Computed values

Sb substituting for S (SbS) in Mo2STe3 (No. 156) (1/4 substitution) was studied in rev-vdW-DF2, where its calculated HOMO-LUMO gap equals 0.000 eV.